DFT results

- hexagonal Mg2Ti3O8 [#186]: r2SCANh electronic contribution to the dielectric constant 4.32, lowest optical phonon frequency ω_opt(Γ) -81 cm-1, frequency of the highest optical mode at the Γ point (LO–TO splitting included) 788 cm-1
- rhombohedral Dy6ReO12 [#148]: HSE06 (remark: 4f levels left out) calculated bandgap energy 1.67 eV
- tetragonal Be9Sb2SiTe8 [#115], temperature: 300: Boltzmann equation in r2SCAN+rVV10 isotropically averaged lattice contribution to the thermal conductivity at 300 K (vdW-corrected r2SCAN) 54.1 W/m·K, smallest eigenvalue of the κL tensor at 300 K (r2SCAN-BTE) 35.76 W/m·K, κL anisotropy (max/min) at 300 K from the r²SCAN phonon BTE 1.77, r2SCAN Boltzmann-equation mean phonon linewidth relative to frequency at 300 K 0.21 %
- cubic perovskite SrHfO3: r2SCANh, of the electrons alone, at long wavelengths birefringence Δn 0.000, refractive index 1.974